r²SCAN gives Ba3InGaSi2 (space group Imm2) a mean interband ε2 from 800 to 2500 nm of 10.
r2SCAN+rVV10 gives La3 Sb2 Se1 (space group Fddd) a states at the Fermi level of 0.34 per eV per atom.
r2SCAN + spin-orbit coupling predicts that Ba3 Ge1 Se5 (space group Pnma) has a valence spin splitting of 0.00 meV, a valence spin splitting coefficient α of 0.00 eV Å, a conduction spin splitting of 0.00 meV and a conduction spin splitting coefficient α of 0.00 eV Å.
r²SCAN gives Co1 Mn1 Sn1 Ti1 (space group F-43m) a magnetisation of 0.77 T and a spin polarisation at Fermi level of -65 %.
r2SCAN+U+rVV10 gives F8 Sn2 W1 (space group C2/m) an electrons per atom (filled shells, F 2p) of 5.6 and a band centre from the valence band top (filled shells, F 2p) of -5.07 eV.
r2SCAN+rVV10 gives As1 F1 S5 (space group P1) a formation energy of -0.38 eV/atom.
r²SCAN predicts that Ca1 O4 W1 (space group I4_1/amd) has a field gradient Vzz (O) of 1.54 ×10²¹ V/m², a field gradient's asymmetry (O) of 0.66, a quadrupole coupling size (O) of 0.953 MHz and a highest NQR line (O) of 0.267 MHz.
r²SCAN predicts that In4 Mg5 (space group P6_3/mcm) has a unscreened plasma energy of free electrons of 6.72 eV, a least unscreened plasma energy over polarisations of 6.47 eV, a lowest plasmon of 11.31 eV, a plasmonic quality −ε1/ε2 at 633 nm of 2.2, a sunlight absorbed by an opaque piece of 12 % and a daylight through a 10 nm film of 17 %.
r2SCAN+rVV10 gives I6 In2 Pb1 (space group R3) a mean Bader basin volume (Pb) of 29.4 Å³, a mean Bader basin volume (In) of 25.6 Å³ and a mean Bader basin volume (I) of 47.5 Å³.
r²SCAN predicts that Ag1 In1 Sc1 (space group P6_3/mmc) has a mean Bader basin volume (Sc) of 13.1 Å³, a mean Bader basin volume (Ag) of 24.2 Å³ and a mean Bader basin volume (In) of 24.8 Å³.
r²SCAN gives the 99Ru nuclear gamma resonance (NGR) spectrum of Ga1 Ru5 Y6 (space group Immm) a mean isomer shift against Ru metal of -0.17 mm/s.
r²SCAN predicts that Al4 Mo1 (space group Cm) has a formation energy of -0.26 eV/atom.
r²SCAN gives La3Zn4Ge4 (space group Immm) a reflectance (450 nm) of 50 %, a reflectance (550 nm) of 49 %, a reflectance (633 nm) of 49 % and a reflectance (650 nm) of 49 %.
r²SCAN gives Al5 Mn2 Ti1 (space group I4/mmm) a magnetic moment of 0.69 μB/atom.
r2SCAN shifted to the HSE06 gap + spin-orbit coupling predicts that Bi1 Se3 Sr1 (space group C2/m) has a refractive index at long wavelengths of 3.43, an electronic permittivity of 11.8, a refractive index at 589 nm of 3.35, a birefringence at long wavelengths of 0.759, a birefringence at 589 nm of 2.401 and an onset of direct absorption at 1 per μm of 1.14 eV.
r²SCAN gives MgGa12Al6 (space group R-3) a shear modulus of 8.7 GPa, a Young's modulus of 24.9 GPa, a Poisson ratio of 0.44, a density of 5.24 g/cm³, a hydrostatic bulk modulus of 66.1 GPa and a universal anisotropy index of 2.1.